compound	system	method	remark	transition level above valence band of amorphous Si3N4 (+2/0) [eV]
O vacancy close to the interface between SiO<sub>2</sub> and the underlying Si<sub>3</sub>N<sub>4</sub>	5.1 Å deep in the a-SiO<sub>2</sub> layer measured from interface 1, bonded to 2 Si	TASK	one site in one model; includes a wider rearrangement of the stack; not converged with the cell's size; the same calculation in HSE06 missed its lab check	0.71